We ran HSE06+D3(BJ) on P substituting for S (site 1 of 2) in Pt2SSe2Te in Cm (1 in 6) and found that its mean density of states in a window of roughly ±0.4 eV centred on EF is 0.122 states/eV per atom.
We ran r2SCAN on the (100) surface of Sc5SbSe4 in Immm (11.0 Å film) and found that its mean nearest-neighbor separation is 2.726 Å, its film thickness (nucleus to nucleus) is 9.254 Å and its minimum atomic pair distance r_min is 2.655 Å.
When trigonal GaTl2LiF6 in P-3m1, #164 is calculated with PBEsol, the formation energy from the elements is -2.35 eV atom⁻¹.
When Si-site Al (next to 4 Si) in orthorhombic GeSi2 in Pmna, #53 (substituted fraction x = 1/16) is calculated with r2SCAN, the length of lattice vector a is 3.902 Å, the lattice constant b is 11.70 Å, the cell length c is 5.566 Å, the average distance from the impurity site to the 4 nearest atoms is 2.440 Å and the relative change in mean atomic volume is 1.172 %.
When Si-site Ir in cubic SrSiO3 in Pm-3m, #221 (substituted fraction x = 1/8) is calculated with PBEsol, the total spin magnetic moment of the cell is 1 Bohr magnetons.
We ran LDA on Ga-site Cd (site 4 of 5) in monoclinic AlGa5NP5 in Pm, #6 (substituted fraction x = 1/10) and found that its calculated energy gap between occupied and unoccupied states is 0.000 eV.
We ran r²SCAN+rVV10 on a neutral Br vacancy (site 2 of 2) in rhombohedral NiSc7Br12 in R-3, #148 (40-atom host supercell) and found that its total spin magnetic moment of the cell is 3 Bohr magnetons and its largest atomic spin magnetic moment is 0.711 Bohr magnetons.
When neutral Sc on the Y site (site 2 of 3) in monoclinic GaSc2Y3N6 in Cm, #8 (36-atom host supercell) is calculated with r2SCAN, the average nearest-neighbor outward relaxation at the defect site is -0.061 Å and the greatest distance moved by any host atom is 0.117 Å.
When tetragonal Al5Co4Nb in P4/mmm, #123 is calculated with MACE-MPA-0 (machine-learned potential), the C44 is 137.4 GPa, the Poisson's ratio (Voigt–Reuss–Hill average) is 0.267, the longitudinal acoustic velocity (polycrystalline average) is 7.269 km/s, the transverse elastic wave velocity in the polycrystal is 4.097 km/s and the θD^el is 583.8 K.
We ran HSE06 on monoclinic Cu9AgAl2Ni3 in Cm, #8 (remark: doubtful: it includes the strain energy of another functional's geometry) and found that its ΔE_mix vs. R3m NiAgCu3 and R3m NiAlCu3 is 10.54 meV/atom.
When the (110) surface of monoclinic V5Ti in C2/m, #12 (3.6 Å slab) is calculated with r²SCAN+rVV10 (remark: doubtful: it includes the strain energy of another functional's geometry), the surface energy σ is 2.93 J/m^2.
We ran PBEsol on Au substituting for Rh in Rh3Co in P63/mmc (1 in 18) (remark: doubtful: two programs disagree under PBEsol) and found that its mean density of states in a window of roughly ±0.4 eV centred on EF is 1.320 states/eV per atom, its total spin magnetic moment of the cell is 19.7 Bohr magnetons and its largest atomic spin magnetic moment is 1.986 Bohr magnetons.